With LDA, we obtain for rhombohedral Bi (R-3m) (+4.5% shear strain between [1-100] and [0001]) a strain energy of 3.909 meV per atom and a tangential stress of 0.816 GPa.
With SevenNet-0 (machine-learned potential), we obtain for Pb$_2$HfTiO$_6$ (Imm2, no. 44) a heat of formation of -2.47 eV/atom.
With r2SCAN+rVV10, we obtain for V$_3$MoO$_6$ (R3, no. 146) (remark: doubtful: it includes the strain energy of another functional's geometry) a heat of formation of -2.47 eV/atom.
Calculations on HfTaNb$_2$C$_4$ (Cmmm, no. 65) with PBE yield a θ$_D$ from the mean sound velocity of 639.3 K.
With PBE, we obtain for WMo3N4 (Cmce) (remark: doubtful: the cells may differ in a second way, such as a distortion that only some of them made, so their differences needn't come from the stated change) a calculated density of 10.82 g/cc, a ⟨d$_{NN}$⟩ of 2.177 angstrom, a cell parameter a of 5.719 angstrom, a b of 9.908 angstrom and a unit cell dimension c of 5.715 angstrom.
Calculations on Mg$_6$SiO$_8$ (P6$_3$mc, no. 186) with PBE yield a volume of 14.8 Å^3/atom.
Calculations on H$_{12}$CrAs$_4$Cl$_2$I (C2/m, no. 12) with PET-OMat-S (machine-learned potential) (remark: doubtful: it relaxed to a cell whose proportions differ from the given one's by over 8%) yield a heat of formation of -0.15 eV/atom.
Calculations on PF$_5$ (P6$_3$/mmc, no. 194) (shear strain of +6.75% between the [1$\bar{1}$00] and [0001] directions) with SevenNet-l3i5+D3(BJ) (machine-learned potential) yield a strain energy of 0.495 meV per atom and a tangential stress of 0.165 GPa.